Computed values

ZrO₂:Be (Pca2₁, 3.12% cation-site substitution, 1.56% of O sites vacant for charge balance), coherently strained (001) film, -2% biaxial, disorder represented by one Zr₃₁BeO₆₃ quasirandom cell, single ferroelectric domain, 1-axis long, 3-axis parallel to the fluorite-referenced polarization / DFT-r2SCAN (remark: not checked against measurements) / stress-form piezoelectric constant (e31): -0.60 C/m² / stress-form piezoelectric constant (e32): -2.45 C/m² / stress-form piezoelectric constant (e15): 0.26 C/m² / stress-form piezoelectric constant (e24): 0.94 C/m²
ZrO₂:(Sr,Mo) in the polar Pca2₁ phase, on 6.25% and 6.25% of cation sites respectively, cell and ions relaxed to zero stress, single Zr₂₈Sr₂Mo₂O₆₄ SQS cell, single-domain state, 1 along the long axis, 3 along P measured from the fluorite phase / r2SCAN+rVV10 (remark: not checked against measurements) / stress-form piezoelectric constant (e31): -3.28 C/m² / stress-form piezoelectric constant (e32): -2.76 C/m² / stress-form piezoelectric constant (e15): -0.33 C/m² / stress-form piezoelectric constant (e24): 0.88 C/m²
HfO₂:(Sc,P) in the polar Pca2₁ phase, on 9.38% and 9.38% of cation sites respectively, cell and ions relaxed to zero stress, single Hf₂₆Sc₃P₃O₆₄ SQS cell, single-domain state, 1 along the long axis, 3 along P measured from the fluorite phase / DFT-HSE06 (remark: not checked against measurements) / stress-form piezoelectric constant (e31): -1.86 C/m² / stress-form piezoelectric constant (e32): -1.20 C/m² / stress-form piezoelectric constant (e15): -0.20 C/m² / stress-form piezoelectric constant (e24): 0.63 C/m²
wurtzite GaN with 12.5% Li and 12.5% Ta on the cation sublattice, zero stress, one Ga₃₆Li₆Ta₆N₄₈ special quasirandom structure (SQS), single-domain / DFT (LDA) (remark: not checked against measurements; the gap is narrow, which makes responses unsure) / stress-form piezoelectric constant (e31): -0.63 C/m² / stress-form piezoelectric constant (e15): -0.24 C/m² / effective e31 of a clamped film: -0.59 C/m²